[PET-OMat-S (machine-learned potential)] trigonal Mo3MnSn2C2 (space group P3m1, no. 156) (remark: without LO-TO splitting): top zone-centre optical mode = 572 1/cm
[HSE06 hybrid DFT] monoclinic CdZrSi2O7 (space group C2, no. 5): E_form = -2.84 eV atom⁻¹
[PET-MAD-S 1.6 (machine-learned potential)] tetragonal AuZn8 (space group I4/mmm, no. 139): E_form = -0.06 eV atom⁻¹
[MACE-MPA-0 (machine-learned potential)] Mg2LaSmCu4 (space group P-6m2): volume per atom = 20.5 Å³/atom